Compound	Space group	System	Theory	Remark	Result
O interstitial near the amorphous HfO2/amorphous In3GaZn2O8 interface	-	host a-In3GaZn2O8, depth from interface 2: 5.4 Å, bonded neighbors: 2 O at q = +2, 2 In and 1 Zn at q = -2	HSE06	one site in one model; the defect moves or rebonds away from this site; its depth differs with its charge	net spin moment (charge state -2) 0.00 μB; length of the O atom's shortest bond, to Zn (charge state -2) 1.993 Å; intrinsic atomic orbital (IAO) charge of the O atom (charge state -2) -0.98 e
Sc/Mo co-doped tetragonal Hf0.5Zr0.5O2 (P42/nmc) with 12.5% Sc and 6.25% Mo on the cation sites	-	cell and ions relaxed to zero stress, single Hf13Zr13Sc4Mo2O64 SQS cell	r²SCAN+rVV10	-	volume per cation site 33.21 Å³
HfN	Fm-3m	free-standing 2.93 nm thick (100) film, 13 atomic layers	PBEsol on rescaled r²SCAN geometries	-	density of states at the Fermi level 0.291 states/(eV atom)
amorphous In-Ga-Zn oxide (In:Ga:Zn = 1:4:1)	-	O atom (neighbours Ga at 1.87 Å (which has 5 O), Ga at 2.10 Å (5 O), In at 2.18 Å (6 O)), defect-free, quenched sample 5, 1 eV broadening, energy scale calibrated to ZnO's measured peak	r²SCAN with half a core hole	not checked against measurements; a learned potential made the glass	peak cross-section of the O K-edge absorption (1st of 3 peaks) 0.98 Mb; peak cross-section of the O K-edge absorption (2nd of 3 peaks) 0.83 Mb; peak cross-section of the O K-edge absorption (3rd of 3 peaks) 1.19 Mb
adsorbate-free In0.5Ga0.5As(110)	-	etch step *InF + HF(g) → *InF-F + H (on 1 As) (HF splitting its H-F bond; once the site has reacted with 1 HF), computational cell spanning 1.46 nm² in the surface plane	RPBE//r²SCAN+rVV10	not checked against measurements; the alloy is an ordered stand-in	adsorption energy before reaction (negative if bound) -0.71 eV
the reactant complex of the gas-phase insertion RuCl2(CO)3 + SiCl2 → Ru(SiCl3)Cl(CO)3	-	singlet	ωB97X-D3(BJ)	-	entropy at 298 K and 1 bar relative to the separated reactants -187.2 J/(mol K); Ru-Cl distance (additional bond between the two reactants) 2.43 Å; Ru-Cl Mayer bond order (additional bond between the two reactants) 0.59; total Hirshfeld charge on the first reactant's atoms 0.13 e
alpha-Al2O3	-	Ta substituting for Al, charge +1, spin 1/2, about C1 symmetry, nucleus: O with 3 Al at 1.85 to 1.99 Å and 1 Ta at 2.01 Å, 2.01 Å from the atom with the most spin	DD-PBE0 on HSE06 geometries	-	isotropic ¹⁷O hyperfine coupling a -0.09 MHz; axial ¹⁷O hyperfine coupling b (A∥ = a + 2b) -7.39 MHz; quadrupole coupling eQVzz/h of ¹⁷O 2.65 MHz; net spin on the atom (in its Voronoi cell) 0.067 electrons
Pb single atom on free-standing 1L 1T-PtSe2 with one V_Pt	-	-	HSE06+rVV10 on r²SCAN+rVV10 geometries	not checked against measurements; the atom pulls one of the sheet's from its place; leaving the opening costs more	barrier to pass through the sheet from where it lands (from above) 1.27 eV; barrier to pass through the sheet from where it lands (from below) 1.22 eV
amorphous In-Ga mixed oxide with a molar In-to-Ga ratio of 1:2	-	O atom (bonded to 3 In; 3.39 Å from the defect) at an O vacancy holding one H (charge +1; as H on metal; the missing O was bonded to 2 Ga; nearest metals Ga at 1.8 Å, Ga at 2.0 Å, Ga at 2.7 Å, In at 3.3 Å and In at 3.6 Å)	r2SCAN	such values missed their lab check; a learned potential made the glass	quadrupole coupling C_Q of ¹⁷O 4.48 MHz; field-gradient asymmetry η 0.21
reaction of H3O⁺(aq) with the GaAs model cluster GaCl2(H2O)-AsH2 that hydrolyzes the Ga–As bond	-	3 extra explicit H2O, [etchant] = 1 M, hydrolysis pathway	PBE0-D3(BJ)/SMD//B3LYP-D4	this method missed its lab check; includes the metal's uptake of water; the metal may hold too few waters	Gibbs energy of the intermediate relative to the separated reactants (with the bond whole and no new group other than water on the metal, 25 °C) 38.3 kJ/mol
the reaction CCHNH2* → CCHNH* + H* on Co/Si-terminated CoSi2(110)	-	-	harmonic transition-state theory on optB88-vdW//rev-vdW-DF2	the same calculation in rev-vdW-DF2 missed its lab check on barriers	log10 of the forward rate constant in s⁻¹ (200 °C) 1.6; log10 of the forward rate constant in s⁻¹ (300 °C) 3.3; log10 of the forward rate constant in s⁻¹ (400 °C) 4.6; log10 of the backward rate constant in s⁻¹ (300 °C, per site at unit coverages) 2.7
atomic chlorine adsorbed on the Si-terminated (10-12) surface of NbSi2 with 7.8 preadsorbed CH3 per nm²	-	1.53 nm² of surface per periodic cell	rev-vdW-DF2	the surface itself rearranges; may include a further rebuilding of the surface	shortest bond from adsorbate Cl to surface Nb 2.63 Å
AgCl(100) facet	-	reaction Ag* + Cl* + HCOOH(g) → Ag(HCOO)* + HCl(g) at a top Ag atom (originally bonded to 4 Cl), simulation cell with a 1.81 nm² cross-section parallel to the surface	r²SCAN+rVV10	not checked against measurements; the whole slab distorted, so it may not be the real surface	reaction energy of the ligand's uptake 0.67 eV
alpha-quartz SiO2	-	F–Hf defect pair (F(O)–Hf(Si)), net magnetization 0 μB (q = +1), 1 μB (q = 0), metastable geometry for q = 0	r²SCAN + one-dimensional multiphonon theory with HSE06 coupling	it has rearranged away from the named sites; one charge is never the lowest (negative U); one vibration describes it poorly; from an extrapolated curve; near or past the s-wave limit, so it only shows fast capture; such values missed their lab check badly, and real capture can be far faster	direct multiphonon capture cross-section at 300 K (electron capture at charge +1) 8.1e-13 cm²
clean C54-TiSi2(001)	-	surface Si atom (bonded to 4 Ti and 2 Si, and to C of the adsorbate; level with the adsorbate-free surface's top heavy atom; one of 2 alike) beside reacted CF2 (split into CF (on Si and Ti) and F (on Ti)), coverage = 0.64/nm2	RPBE ΔSCF on r²SCAN+rVV10 geometries	its lab check passed, but had no case like this; the thin slab distorts; the surface is metastable, as it has a lower form; other products may be lower	core-level Si 2p3/2 binding energy (from the Fermi level, calibrated to one measured line) 99.40 eV; core-level Si 2p3/2 binding-energy shift (relative to the substrate's own line) 0.32 eV
h-BN	-	Be–vacancy defect pair (Be(B)–V(N)), at the measured lattice, charge +1, spin 1/2, about Cs symmetry, nucleus: B with 2 N at 1.38 Å, with the most spin, mean of 2 alike	r²SCAN on HSE06 geometries	this charge is never the stable one; in a test radical the isotropic part was over 25% off the all-electron value	isotropic ¹¹B hyperfine coupling a 111 MHz; axial ¹¹B hyperfine coupling b (A∥ = a + 2b) 18.6 MHz
ordered Mg0.5Zn0.5Se	P-4m2, #115	Ru substituting for Mg, chemically ordered alloy	r²SCAN+rVV10 with HSE06 band edges	-	zero phonon line (electron capture at charge +2) 2.18 eV; relaxation energy (electron capture at charge +2) 0.34 eV; mean phonon energy (electron capture at charge +2) 22 meV; lower bound on the Huang Rhys factor (electron capture at charge +2) 15.5; classical barrier to nonradiative capture (electron capture at charge +2) 2.54 eV; emission width at 300 K (electron capture at charge +2) 0.32 eV
rearranged form of amorphous HfO2 with F, then modified (added HF: 0.8 per nm²)	-	recoil ejection of H from the surface, outward normal impulse on the hydrogen atom, bound to 1 surface oxygen atom and recessed 2.64 Å from the highest atom, 1.19 nm² simulation cell at 0 K	r2SCAN	not checked against measurements; a learned potential made the glass	frozen-atom removal energy (to take neutral H far away with every atom frozen) 5.47 eV
bare Mo(110)	-	F atom (bonded to Si, and to Mo of the surface) of intact adsorbed SiF2, coverage 0.89 per nm²	PBEsol ΔSCF on r²SCAN+rVV10 geometries	not checked against measurements	core-level F 1s binding-energy shift (relative to F bonded to Si in gaseous SiF2, after adding the adsorbate-free surface's work function) -3.19 eV
isolated Ta adatom on W(110) under 3% biaxial tensile strain	-	-	r²SCAN+rVV10	not checked against measurements	hopping diffusion barrier in the easiest direction 0.798 eV
monoclinic P21/c Hf0.5Zr0.5O2 co-doped with Mg (6.25%) and W (6.25%) on the cation sublattice	-	cell and ions relaxed to zero stress, single Hf14Zr14Mg2W2O64 SQS cell	r²SCAN+rVV10	-	effective coordination number of Mg 5.6; mean bond length of Mg 2.109 Å; effective coordination number of Hf 6.6; mean bond length of Hf 2.123 Å; effective coordination number of Zr 6.6; mean bond length of Zr 2.134 Å
monoclinic ZrO2	-	Al–Sc defect pair (Al(Zr)–Sc(Zr)), charge -1, spin 1/2, about C1 symmetry, nucleus: Al with 6 O at 1.86 to 2.05 Å, part of the defect, 2.05 Å from the atom with the most spin	r²SCAN on HSE06 geometries	this charge is never the stable one	quadrupole coupling eQVzz/h of ²⁷Al 4.52 MHz; net spin on the atom (in its Voronoi cell) -0.008 electrons
reaction Ni(CH2CHCH2)(Cp)* → Ni(CH2CHCH)(Cp)* + H* on Si-terminated NiSi2(111) precovered with 5.2 CH2CHCH2 per nm²	-	1.15 nm² of surface per periodic cell	r²SCAN+rVV10//rev-vdW-DF2	the same calculation in rev-vdW-DF2 missed its lab check on clean surfaces' barriers; the surface itself rearranges; the layer rearranges into a lower form than its reference; the layer has a lower arrangement that the search missed; counts from the reactant's rearranged layer; the top may be too high, as its layer is in a higher form than the reactant's; the search may have missed a lower arrangement of the layer	activation barrier from the adsorbed reactant 1.80 eV
interstitial Cl in amorphous InGaZnO4 of low density (4.75 g/cm³)	-	-	DD-PBE0	a learned potential made the glass; not checked against measurements; a lower hop is often missed; one hop doesn't show how mobile it is	standard deviation over sites of the lowest single-hop barrier (charge -1, Cl moves to another place) 0.50 eV
bare Pt(111)	-	ordered monolayer of the carboxylic acid C13H10O2 (R-COOH → RCOO* + ½ H2, R = biphenyl-4-yl), 4.28 molecules per nm², 2 per cell	BEEF-vdW on rev-vdW-DF2 geometries	this kind of calculation missed its lab check; such changes were mostly too negative	change in work function on coating -2.17 eV
tetragonal SrTiO3	I4/mcm, #140	F–Mg defect pair (F(O)–Mg(Ti)), charge 0, spin 1/2, on the O site with 4 Sr and 2 Ti at a mean 2.49 Å, about C1 symmetry, nucleus: Mg with 5 O at 1.99 to 2.04 Å and 1 F at 2.02 Å, part of the defect, 2.04 Å from the atom with the most spin	DD-PBE0 on HSE06 geometries	this charge is never the stable one; some of the distortion may be the host's own; the isotropic part lacks core polarization	isotropic ²⁵Mg hyperfine coupling a 2.11 MHz; axial ²⁵Mg hyperfine coupling b (A∥ = a + 2b) -0.24 MHz
RuAl	Pm-3m, #221	ruthenium atoms randomly occupying aluminum lattice sites, 11.8 per 100 lattice sites, i.e. 24% of the Al sublattice, ferromagnetic initialization, static lattice, directionally averaged, two-current model	r²SCAN + Kubo-Greenwood on PBEsol geometries	spin mixing could raise it; this functional tends to overestimate metals' moments	residual resistivity 140 μΩ cm; residual resistivity per defect concentration 12 μΩ cm per % of sites
bare GaN (10-10) substrate	-	surface Ga atom (bonded to 3 N, and to N of the adsorbate; level with the adsorbate-free surface's top heavy atom; Ga-N 1.92 to 1.96 Å, Ga-adsorbate N 1.96 Å) beside intact adsorbed Sn(NMe2)4, coverage = 1.01/nm2	r²SCAN ΔSCF on r²SCAN+rVV10 geometries	its lab check passed, but had no case like this; its calibration, in a metal, may not carry over	core-level Ga 2p3/2 binding energy (from the vacuum level of the adsorbate-free surface, calibrated to one measured line) 1121.98 eV
CH3CH2I* → CH3CHI* + H* on Ru(0001) with 3.1 nm⁻² of preadsorbed N,N'-dimethylacetamidinate	-	1.59 nm² cell, Me-amd: N,N'-dimethylacetamidinate	rev-vdW-DF2	the barrier may be too high, as the path starts above the reactants' lowest state; further bonds break past the saddle	C-H distance in the transition state (breaking bond) 1.45 Å; magnitude of the transition state's imaginary frequency (rigid slab) 1007 cm-1; net Bader charge on the adsorbate in the transition state -0.23 e; zero-point correction to the forward barrier -0.12 eV
TiB2	P6/mmm	Be migration by the vacancy mechanism, on Ti's site, paired with a vacancy of Ti	RPBE on r²SCAN geometries	not checked against measurements; may not be converged with the cell's size	solute-vacancy binding energy (positive if they attract) 0.00 eV
YAG (Y3Al5O12)	-	Rh substituting for Y, under the most favourable growth conditions for the dopant, Δμ_Rh = -0.69 eV and Δμ_Y = -8.43 eV relative to the elemental phases	r²SCAN with HSE06 band edges	an unsure finite-size correction; not checked against measurements	formation energy with Fermi level at valence band top (charge -3) 16.22 eV
SiH2Cl2 adsorbed on Si-terminated RhSi(011) (MnP type, axes b < a < c) carrying 8.8 preadsorbed Cl per nm²	-	1.58 nm² of surface per periodic cell	r²SCAN+rVV10//rev-vdW-DF2	the same calculation in rev-vdW-DF2 missed its lab check on clean surfaces	adsorption energy (negative if bound) -0.35 eV